Within HSE06, Al3 As2 Ga3 Sb4 (P3m1) is found to have a CBM effective mass of 0.12 m_e.
F4 O2 Os1 Rb2 (C2/m) was studied in LDA, where its CBM effective mass equals 3.98 m_e.
HgZn3Se2Te2 (Cm) was studied in r2SCAN, where its CBM effective mass equals 0.08 m_e.
Cd2Ge2P3As (C2) was studied in WC, where its CBM effective mass equals 0.05 m_e.
Within HSEsol, Ag2CS3 (P21/m) is found to have a CBM effective mass of 0.44 m_e.
As1 Ga1 O1 Zn1 (Pca2₁) was studied in BLYP, where its CBM effective mass equals 0.06 m_e.
MgTlSbCl6 (P312) was studied in rVV10+SOC (remark: doubtful: it relaxed to a cell whose proportions differ from the given one's by over 8%), where its CBM effective mass equals 1.61 m_e.
Al1 As2 Ga4 Sb3 (Imm2) was studied in HSE06, where its CBM effective mass equals 0.05 m_e.
ScSiTe3 (P-31m) was studied in HSE06+D3(BJ), where its CBM effective mass equals 0.43 m_e.
Al1 Ga1 In2 P3 Sb1 (Cm) was studied in HISS, where its CBM effective mass equals 0.18 m_e.
Sr2ScBiO6 (I4/m) was studied in r²SCAN+D3(BJ), where its CBM effective mass equals 0.54 m_e.
As4 Be1 Ge1 Mg1 Si1 (I4̄) was studied in WC, where its CBM effective mass equals 0.31 m_e.
MgBePb2As4 (I-4) was studied in HSE06, where its CBM effective mass equals 0.04 m_e.
Mg1 Pb2 S1 Se2 (Cmc2₁) was studied in r2SCAN, where its CBM effective mass equals 0.23 m_e.
Within SCAN+rVV10, Cd1 F6 Si1 (Fm3̄m) is found to have a CBM effective mass of 0.56 m_e.
Within rVV10, La2H2ClI3 (P3m1) is found to have a CBM effective mass of 1.30 m_e.